Crystal	Symmetry	Method	Incompressibility [GPa]
Zr2PdCu3Al2	P3m1	EAM (force field)	104